{"compound": "pristine (100) facet of Cu", "system": "ordered monolayer of the thiol C7H8S (R-SH → RS* + ½ H2, R = benzyl), 3.94 molecules per nm², 2 per cell", "method": "r2SCAN+rVV10 on rev-vdW-DF2 geometries", "remark": "this kind of calculation missed its lab check; without the metal adatoms that real thiolates bind; such changes were mostly too negative", "change in work function on coating [eV]": -1.47}
{"compound": "pristine (0001) facet of Re", "system": "ordered monolayer of the carboxylic acid C11H5F17O2 (R-COOH → RCOO* + ½ H2, R = 1H,1H,2H,2H-perfluorodecyl), 3.81 molecules per nm², 1 per cell", "method": "optB88-vdW on rev-vdW-DF2 geometries", "remark": "this kind of calculation missed its lab check; such changes were mostly too negative; noisy by about 0.05 eV", "change in work function on coating [eV]": 0.36}